Computed values

cubic Am4As3P in Pm-3m was studied in hybrid DFT (HSE06) (remark: doubtful: it includes the strain energy of another functional's geometry), where its enthalpy of mixing ΔH_mix from the Fm-3m end members AmP and AmAs equals -97.25 meV atom⁻¹.